DFT results

1. elementary step Al(CH3)I2* → Al(CH3)I* + I* on the Al/Cu-terminated η2-CuAl(001) surface, with cell axes ordered b < c < a: rev-vdW-DF2 (remark: the saddle has no imaginary mode on a rigid slab) stretched Al-I bond length in the TS geometry (bond breaking) 4.34 Å, q_Bader(ads) at the TS -0.54 e, ΔZPE‡ (forward) -0.01 eV
2. the reaction Al(Me-amd)I* → Al(Me-amd)* + I* on Al-terminated NiAl(100), Me-amd: N,N'-dimethylacetamidinate: rev-vdW-DF2 stretched Al-I bond length in the TS geometry (bond breaking) 2.95 Å, ν‡ (magnitude of the imaginary frequency, fixed slab) 41 1/cm, q_Bader(ads) at the TS -2.49 e, ΔZPE‡ (forward) -0.03 eV